crystal; space group; method; remark; energy of mixing from Si and Sn in the Fd-3m structure [meV/atom]
SnSi; F-43m; HSE; doubtful: it includes the strain energy of another functional's geometry; 147.6